Calculated properties

| crystal | symmetry | method | calculated energy gap [eV] |
|---|---|---|---|
| Li2BeSiO4 | I-42m | r²SCAN | 6.23 |
| Cs2GeI4 | Fmm2 | r2SCAN+rVV10 | 1.13 |